Simulation summary

Within r2SCAN+rVV10, the band of the rock of SiH3 bonded to Ge (2 modes per cell) at the reacting site after the step SiH3Cl(g) → SiH3* + Cl* (at neighbouring atoms of two dimers in one row (bare Ge and bare Ge)) on otherwise H-covered Si(001)-2×1 (2.4 nm² cell) (remark: not checked against measurements; this method's intensities are noisy on Si and Ge, and weak ones by twofold or more; the product may have lower forms) is found to have an infrared intensity (per cell, field normal to the surface) of 1.5 km/mol.
The band of the O-H stretch of OH bonded to Hf (the highest in wavenumber of 3 such; one mode per cell) at the reacting site before the step Hf-O-H* + SiH3(NiPr2) → Hf-O-SiH3* + HNiPr2 (earlier: HfCl4 binds at O-H and loses Cl as HCl, then H2O replaces the grafted group's Cl with OH, releasing HCl (three times)) on SiO2(101) (α-cristobalite, 4.9 single silanols/nm²) (lateral cell size 1.6 nm²) was studied in rev-vdW-DF2 (remark: not checked against measurements), where its infrared intensity (per cell, field normal to the surface) equals 100 km/mol.